Simulation summary

| compound | case | method | remark | result |
|---|---|---|---|---|
| surface reaction Ni(CO)$_{4}$(a) → Ni(CO)$_{3}$(a) + CO(a) on Si-terminated NiSi$_{2}$(111) with Ni preadsorbed at 15.6 atoms nm⁻² | slab area 1.15 × 10⁻¹⁴ cm² per cell | optB88-vdW//rev-vdW-DF2 | the same calculation in rev-vdW-DF2 missed its lab check on clean surfaces' barriers; an adsorbed state may be short-lived; it may split as it lands; the saddle is mainly another motion than the bond's breaking | transition-state energy relative to the adsorbed reactant 0.10 eV |
| amorphous oxide of Ga and Zn in the atomic ratio 1:5 | O atom (bonded to 1 Ga and 3 Zn; 3.93 Å from the defect) at interstitial H (charge +1; as a hydroxyl; nearest metals Zn at 2.3 Å, Zn at 2.5 Å, Zn at 2.5 Å, Zn at 2.6 Å and Zn at 2.7 Å) | LAK on r2SCAN geometries | such values missed their lab check; a learned potential made the glass | ¹⁷O NMR quadrupolar coupling parameter C_Q 3.24 MHz |
| ZnTe | Sb$_{\mathrm{Zn}}$, overall spin moment 0 μB when the defect charge is +1, 1 μB when it is 0 | r²SCAN | this method missed its lab check | charge-state transition level (+1/0) referenced to the VBM 1.09 eV; charge-state transition level (+1/0) under the CBM 0.71 eV |
| β-Si$_{3}$N$_{4}$ | Hf$_{\mathrm{Si}}$-Mg$_{\mathrm{Si}}$ associate, charge 0, atom: Mg with 4 N at 1.92 to 2.13 Å, part of the defect | HSE06 ΔSCF on r2SCAN geometries | such values missed their lab check, which had only other elements; the frozen core may make Mg's shifts 10 to 20% too large | Mg 2p binding energy minus that of magnesium substituting for silicon in charge state -2 1.68 eV |